{"formula": "orthorhombic (oIII, Pca2_1) ZrO₂ with 1.56% of its oxygen sites left vacant without charge compensation", "case": "(001) thin film, ε_biaxial = +2%, Zr₃₂O₆₃ supercell, coherent switching by interchange of the polar and spacer layers", "xc": "r2SCAN+rVV10", "remark": "not checked against measurements", "energy difference between the reversed and initial states at fixed dopant positions [meV per formula unit]": 9.5, "switched charge density along c divided by two (Ps) [μC cm⁻²]": 46.3}
{"formula": "polar orthorhombic (Pca21) ZrO2 with Y on 6.25% of the cation sites and V on 6.25% of the cation sites", "case": "stress-free, one quasi-random Zr28Y2V2O64 cell, uniform polarization reversal through the tetragonal structure", "xc": "r2SCAN+rVV10", "remark": "not checked against measurements", "energy difference between the reversed and initial states at fixed dopant positions [meV per formula unit]": -3.9, "switched charge density along c divided by two (Ps) [μC cm⁻²]": 40.1}
{"formula": "polar orthorhombic (Pca21) HfO2 with Sn on 6.25% of the cation sites", "case": "(001) film at +2% biaxial strain, one quasi-random Hf30Sn2O64 cell, uniform polarization reversal through the tetragonal structure", "xc": "PBEsol", "remark": "not checked against measurements; the tetragonal structure is no minimum here, so the path may pass by others", "energy difference between the reversed and initial states at fixed dopant positions [meV per formula unit]": 1.2, "switched charge density along c divided by two (Ps) [μC cm⁻²]": 44.1}
{"formula": "polar orthorhombic HfO₂ (space group 29) with cation-site Er at 6.25% and compensating O vacancies on 1.56% of the O sublattice", "case": "(111)-oriented film at +2% epitaxial strain, biaxial, one Hf₃₀Er₂O₆₃ special quasirandom structure, uniform switching in which polar layers become spacers and vice versa", "xc": "r2SCAN+rVV10", "remark": "not checked against measurements", "energy difference between the reversed and initial states at fixed dopant positions [meV per formula unit]": 8.9, "switched charge density along c divided by two (Ps) [μC cm⁻²]": 43.1, "projection of the spontaneous electric polarisation onto the film normal [μC cm⁻²]": 24.5}
{"formula": "ZrO₂ (polar orthorhombic, No. 29) doped with Mg and Nb on 3.12% and 6.25% of the cation sites respectively", "case": "all stresses relaxed to zero, one SQS model Zr₂₉Nb₂MgO₆₄, homogeneous (not domain-wall) switching with polar and spacer layers swapped", "xc": "r2SCAN", "remark": "not checked against measurements", "energy difference between the reversed and initial states at fixed dopant positions [meV per formula unit]": -2.1, "switched charge density along c divided by two (Ps) [μC cm⁻²]": 51.0}
{"formula": "HfO₂ (polar orthorhombic, No. 29) doped with Al and P on 3.12% and 3.12% of the cation sites respectively", "case": "all stresses relaxed to zero, one SQS model Hf₃₀AlPO₆₄, homogeneous (not domain-wall) switching with polar and spacer layers swapped", "xc": "LDA", "remark": "not checked against measurements; a more distorted form of the stress-free polar phase is lower", "energy difference between the reversed and initial states at fixed dopant positions [meV per formula unit]": -12.1, "switched charge density along c divided by two (Ps) [μC cm⁻²]": 48.4}
{"formula": "polar orthorhombic Hf₀.₅Zr₀.₅O₂ (space group 29) with cation-site Sr at 3.12% and compensating O vacancies on 1.56% of the O sublattice", "case": "(001)-oriented film at +3% epitaxial strain, biaxial, one Zr₁₆Hf₁₅SrO₆₃ special quasirandom structure, uniform switching in which polar layers become spacers and vice versa", "xc": "r2SCAN+rVV10", "remark": "not checked against measurements", "energy difference between the reversed and initial states at fixed dopant positions [meV per formula unit]": 7.5, "switched charge density along c divided by two (Ps) [μC cm⁻²]": 36.7}
{"formula": "orthorhombic (oIII, Pca2_1) HfO₂ with 3.12% of its oxygen sites left vacant without charge compensation", "case": "(111) thin film, ε_biaxial = 0%, Hf₃₂O₆₂ supercell, coherent switching by interchange of the polar and spacer layers", "xc": "LDA", "remark": "not checked against measurements", "energy difference between the reversed and initial states at fixed dopant positions [meV per formula unit]": 11.8, "switched charge density along c divided by two (Ps) [μC cm⁻²]": 57.9}
{"formula": "ZrO₂ (polar orthorhombic, No. 29) doped with Ca and Ta on 6.25% and 12.5% of the cation sites respectively", "case": "all stresses relaxed to zero, one SQS model Zr₂₆Ta₄Ca₂O₆₄, homogeneous (not domain-wall) switching with polar and spacer layers swapped", "xc": "r2SCAN", "remark": "not checked against measurements", "energy difference between the reversed and initial states at fixed dopant positions [meV per formula unit]": 4.7, "switched charge density along c divided by two (Ps) [μC cm⁻²]": 49.5}
{"formula": "ZrO₂ (polar orthorhombic, No. 29) doped with Sc and W on 6.25% and 3.12% of the cation sites respectively", "case": "all stresses relaxed to zero, one SQS model Zr₂₉Sc₂WO₆₄, homogeneous (not domain-wall) switching with polar and spacer layers swapped", "xc": "LDA", "remark": "not checked against measurements", "energy difference between the reversed and initial states at fixed dopant positions [meV per formula unit]": 0.8, "switched charge density along c divided by two (Ps) [μC cm⁻²]": 56.2}
{"formula": "polar orthorhombic HfO₂ (space group 29) with cation-site Gd at 6.25% and compensating O vacancies on 1.56% of the O sublattice", "case": "(001)-oriented film at +2% epitaxial strain, biaxial, one Hf₃₀Gd₂O₆₃ special quasirandom structure, uniform switching in which polar layers become spacers and vice versa", "xc": "r2SCAN+rVV10", "remark": "not checked against measurements", "energy difference between the reversed and initial states at fixed dopant positions [meV per formula unit]": 11.5, "switched charge density along c divided by two (Ps) [μC cm⁻²]": 41.4}
{"formula": "HfO₂ (polar orthorhombic, No. 29) doped with La and V on 3.12% and 3.12% of the cation sites respectively", "case": "all stresses relaxed to zero, one SQS model Hf₃₀LaVO₆₄, homogeneous (not domain-wall) switching with polar and spacer layers swapped", "xc": "LDA", "remark": "not checked against measurements", "energy difference between the reversed and initial states at fixed dopant positions [meV per formula unit]": -1.8, "switched charge density along c divided by two (Ps) [μC cm⁻²]": 53.3}
{"formula": "polar orthorhombic (Pca21) HfO2 with Y on 6.25% of the cation sites and compensating vacancies on 1.56% of the O sites", "case": "(111) film at +1% biaxial strain, one quasi-random Hf30Y2O63 cell, uniform polarization reversal with the polar and spacer layers swapping roles", "xc": "r2SCAN", "remark": "not checked against measurements", "energy difference between the reversed and initial states at fixed dopant positions [meV per formula unit]": 12.7, "switched charge density along c divided by two (Ps) [μC cm⁻²]": 44.2}
{"formula": "Hf₀.₅Zr₀.₅O₂ (polar orthorhombic, No. 29) doped with Ba and Ta on 6.25% and 12.5% of the cation sites respectively", "case": "all stresses relaxed to zero, one SQS model Hf₁₃Zr₁₃Ta₄Ba₂O₆₄, homogeneous (not domain-wall) switching with polar and spacer layers swapped", "xc": "r2SCAN+rVV10", "remark": "not checked against measurements", "energy difference between the reversed and initial states at fixed dopant positions [meV per formula unit]": -5.1, "switched charge density along c divided by two (Ps) [μC cm⁻²]": 48.8}
{"formula": "La-doped, O-deficient Pca2_1 ZrO₂ with La on 6.25% of cation sites and O vacancies on 1.56% (charge-compensating) plus 3.12% (uncompensated) of the O sites", "case": "all stresses relaxed to zero, one SQS model Zr₃₀La₂O₆₁, homogeneous (not domain-wall) switching with polar and spacer layers swapped", "xc": "r2SCAN", "remark": "not checked against measurements; an electronic state is unsure", "energy difference between the reversed and initial states at fixed dopant positions [meV per formula unit]": 25.6}
{"formula": "polar orthorhombic Hf₀.₅Zr₀.₅O₂ (space group 29) with cation-site Ba at 3.12% and compensating O vacancies on 1.56% of the O sublattice", "case": "(001)-oriented film at 0% epitaxial strain, biaxial, one Zr₁₆Hf₁₅BaO₆₃ special quasirandom structure, uniform switching in which polar layers become spacers and vice versa", "xc": "PBEsol", "remark": "not checked against measurements", "energy difference between the reversed and initial states at fixed dopant positions [meV per formula unit]": 26.1, "switched charge density along c divided by two (Ps) [μC cm⁻²]": 49.5}